Simulation summary

Q: What does optB88-vdW//rev-vdW-DF2 give for the reaction Ru(dmbd)(CO)3* → Ru(dmbd)(CO)2* + CO* on Ru(0001) precovered with 3.8 NH per nm² (1.59 nm² cell, dmbd: 2,3-dimethylbutadiene) (remark: the same calculation in rev-vdW-DF2 missed its lab check on clean surfaces' barriers; it binds differently on the clean surface)?
A: The TS energy shift, covered minus clean surface, gas-referenced is 0.61 eV.

Task: estimate the optB88-vdW//rev-vdW-DF2 result for Mo(C6H6)(CO)(a) → Mo(CO)(a) + C6H6(a) on oxygen-precovered molybdenum (110) at 8.0 O nm⁻² (1.12 nm² cell) (remark: the same calculation in rev-vdW-DF2 missed its lab check on clean surfaces' barriers; the barrier may be too high, as the path starts above the reactants' lowest state; the layer rearranges into a higher form than its reference, and a lower one may exist; only an estimate, as no saddle converged; it binds differently on the clean surface).
Answer: TS energy shift, covered minus clean surface, gas-referenced 2.61 eV